DFT results

SrH12O6Cl2 in P321 / HSE06 / calculated widest gap near the Fermi level: 6.394 eV / calculated gap between filled and empty levels: 6.394 eV
LaHCl2 in R3m, no. 160, neutral missing chlorine atom (site 2 of 2), relative to the pure elements, supercell of 28 atoms / r²SCAN+D3(BJ) (remark: doubtful: it includes the strain energy of another functional's geometry) / formation energy: 4.6 eV
La2In in Pnma, (001) surface, 19.5 Å film / PBEsol (remark: doubtful: the cells may differ in a second way, such as a distortion that only some of them made, so their differences needn't come from the stated change) / surface energy: 1.0 J/m2
Ir3Mo in P63/mmc, no. 194, tantalum replacing molybdenum, 1 of 6 replaced / r²SCAN / substitution energy: -1.5 eV
MnGeCl4 in C2/m, no. 12, 2D form, 1L / rVV10 / magnetic moment: 0.8 μB/atom
NiPtSi in P4/nmm, no. 129 / MACE-MPA-0 (machine-learned potential) / elastic constant C44: 28.98 GPa / Poisson's ratio (Hill average): 0.402 / longitudinal speed of sound in a polycrystal: 4.606 km/s / transverse speed of sound in a polycrystal: 1.867 km/s / elastic Debye temperature: 268.6 K
Al2Sc6PO11 in P1, no. 1, distant dopant pair / MACE-MPA-0 (machine-learned potential) / interaction energy of the pair (negative for attraction): 0.374 eV
In3Mg8 in C2/m, no. 12, (100)-oriented surface, 4.8 Å slab / TM (remark: doubtful) / density of states within about 0.2 eV of the Fermi level: 0.477 states/eV per atom